Calculated properties

[r²SCAN + spin-orbit coupling] WNiP2 in P63/mmc, electrons (remark: The undoped crystal's own electrons and holes change the coefficient by 10 μV/K or more up to 10²¹ per cm³ at 300 K, up to 10²¹ at 600 K and up to 10²¹ at 900 K, and the second set's often at heavier doping and lower temperature too. Those values hang on the overlap, and on giving electrons and holes the same relaxation time. r2SCAN can close a real gap. HSE06 gives these bands no gap): highest power factor over relaxation time (600 K) = 0.78 ×10¹⁰ W/(m K² s)
[HSE06 + spin-orbit coupling] CaSO4·2H2O in C2/c, holes (remark: The holes are so heavy that they may hop rather than move in bands, which the calculation assumes): highest power factor over relaxation time (300 K) = 9.4 ×10¹⁰ W/(m K² s), highest power factor over relaxation time (600 K) = 10 ×10¹⁰ W/(m K² s), highest power factor over relaxation time (900 K) = 10 ×10¹⁰ W/(m K² s)
[HSE06 + spin-orbit coupling] Li6WN4 (lithium nitridotungstate) in P42/nmc, no. 137, electrons as charge carriers: highest power factor over relaxation time (300 K) = 17 ×10¹⁰ W/(m K² s), highest power factor over relaxation time (600 K) = 38 ×10¹⁰ W/(m K² s), highest power factor over relaxation time (900 K) = 49 ×10¹⁰ W/(m K² s)
[r²SCAN + spin-orbit coupling] GeAs4Se7 in P-3m1, no. 164, electrons as charge carriers (remark: The undoped crystal's own electrons and holes change the coefficient by 10 μV/K or more up to 10¹⁸ per cm³ at 600 K and up to 10¹⁹ at 900 K, and the second set's often at heavier doping and lower temperature too. Those values hang on the gap, and on giving electrons and holes the same relaxation time. r2SCAN usually makes a gap too narrow. HSE06 gives these bands a gap of 0.66 eV): highest power factor over relaxation time (300 K) = 14 ×10¹⁰ W/(m K² s), highest power factor over relaxation time (600 K) = 39 ×10¹⁰ W/(m K² s), highest power factor over relaxation time (900 K) = 58 ×10¹⁰ W/(m K² s)
[r²SCAN + spin-orbit coupling] bismuth tin selenide (Bi2Sn3Se6) in R-3m, no. 166, hole-type charge carriers (remark: The undoped crystal's own electrons and holes change the coefficient by 10 μV/K or more up to 10¹⁹ per cm³ at 300 K, up to 10²⁰ at 600 K and up to 10²⁰ at 900 K, and the second set's often at heavier doping and lower temperature too. Those values hang on the overlap, and on giving electrons and holes the same relaxation time. r2SCAN can close a real gap. HSE06 gives these bands a gap of 0.06 eV): highest power factor over relaxation time (300 K) = 20 ×10¹⁰ W/(m K² s), highest power factor over relaxation time (600 K) = 35 ×10¹⁰ W/(m K² s), highest power factor over relaxation time (900 K) = 41 ×10¹⁰ W/(m K² s)
[HSE06 + spin-orbit coupling] CuY3GeS7 in P63, no. 173, electrons as charge carriers: highest power factor over relaxation time (300 K) = 18 ×10¹⁰ W/(m K² s)
[HSE06 + spin-orbit coupling] ZnGeAsP in R3m, no. 160, electrons as charge carriers: highest power factor over relaxation time (300 K) = 9.0 ×10¹⁰ W/(m K² s), highest power factor over relaxation time (600 K) = 30 ×10¹⁰ W/(m K² s), highest power factor over relaxation time (900 K) = 58 ×10¹⁰ W/(m K² s)
[r²SCAN + spin-orbit coupling] zinc phosphide (Zn7P10) in Fdd2, no. 43, electrons as charge carriers: highest power factor over relaxation time (600 K) = 20 ×10¹⁰ W/(m K² s), highest power factor over relaxation time (900 K) = 31 ×10¹⁰ W/(m K² s)